[PET-OMat-S (machine-learned potential)] AlB4N4P (R3m, no. 160): compression modulus = 246 GPa